Calculations on In2Cu2TeS3 in C2, no. 5 with r²SCAN yield a ∂Eg/∂p of 39.8 meV/GPa, a theoretical ∂Eg/∂(ln V) of -2.62 eV, a theoretical volume deformation potential of the minimum direct band gap of -2.62 eV and a hydrostatic bulk modulus of 65.7 GPa.
With r²SCAN+rVV10, we obtain for C14H15NO2S in P-1, no. 2 a ∂Eg/∂p of -44.8 meV/GPa, a theoretical ∂Eg/∂(ln V) of 0.52 eV and a hydrostatic bulk modulus of 11.5 GPa.
Calculations on potassium hexafluoroiridate(V) in R-3, no. 148 with r²SCAN yield a ∂Eg/∂p of -12.6 meV/GPa, a theoretical ∂Eg/∂(ln V) of 0.25 eV, a theoretical volume deformation potential of the minimum direct band gap of 0.23 eV, a volume scaling exponent of the magnetic moment of 0.03 and a hydrostatic bulk modulus of 20.0 GPa.
Calculations on InCrF4 in C2/c with r²SCAN+U yield a ∂Eg/∂p of -162 meV/GPa, a theoretical ∂Eg/∂(ln V) of 6.33 eV, a theoretical volume deformation potential of the minimum direct band gap of 6.33 eV, a volume scaling exponent of the magnetic moment of 0.00 and a hydrostatic bulk modulus of 39.0 GPa.